First-principles data

* Dy2GeO5 (C2/c): r2SCAN+rVV10 formation enthalpy -3.3 eV/atom